Simulation summary

[r²SCAN+D3(BJ)] ordered Bi₂Se₀.₇₅S₀.₂₅ [P3m1]: lattice constant a = 4.194 Å, lattice constant c = 23.99 Å, density = 8.818 g/cm³, mean distance to the nearest neighbour = 2.985 Å
[MACE-MPA-0 (machine-learned potential)] Cd₂InAsO₂ [I4/mmm]: volume = 18.2 Å³/atom
[PBE] ordered Hf₀.₅Zr₀.₅AsP [Pm], -2.4% uniaxial strain parallel to [100]: calculated band gap = 0.00 eV
[r²SCAN+rVV10] In₃Ga₃Se₅Te [Cm]: calculated band gap = 0.98 eV
[PET-OMAD-S (machine-learned potential)] Zn₂Ag₂AlAs [P4mm]: formation energy = 0.09 eV/atom
[LDA] ThReB₄ [Cmmm], (001) in-plane biaxial strain of +2%: calculated band gap = 0.00 eV
[r²SCAN+D3(BJ)] ordered SnS₁.₅Se₀.₅ [P3m1], (0001) in-plane biaxial strain of -3.6%: hole mass (harmonic mean over directions) = 0.471 m_e, energy relative to the unstrained cell = 33.49 meV/atom, mean in-plane stress, positive in tension = -6.637 GPa
[GW (G₀W₀@PBE)] ordered AlSe₀.₅S₀.₅ [P6̄m2]: calculated band gap = 2.21 eV
[PBEsol] AgCu₄NiSn₂ [Pm]: volume = 14.3 Å³/atom
[LAK] LiAs [P4/mmm]: resistivity times mean free path, ρλ (along c) = 30.19 10⁻¹⁶ Ω m²
[PBEsol] SrSnO₃ [Imma], (001) in-plane biaxial strain of -1.5%: static dielectric constant = 17.5; vs expt.: unstrained SrSnO3 (perovskite, Pnma): static permittivity = 18 (ceramic, 293 K, at 1 MHz)
[LDA] Ba2ZrS4 [I4/mmm], -0.5% biaxial strain in the (001) plane: energy relative to the unstrained cell = 0.648 meV/atom, mean in-plane stress, positive in tension = -0.803 GPa